1. interstitially incorporated Rh in H-containing amorphous SiBCN (8% H), charge state q = -1, lowest-energy site per supercell, averaged over supercells: r2SCAN (remark: this method missed its lab check; the glass is a bond-switching model; the guest binds to a flaw of the glass in some cells) distance from Rh to its nearest atom 2.04 Å
2. Rh atom dissolved interstitially in amorphous CaMgSi₂O₆, charge state q = +3, lowest-energy site per supercell, averaged over supercells: r2SCAN (remark: this method missed its lab check; a learned potential made the glass) distance from Rh to its nearest atom 2.02 Å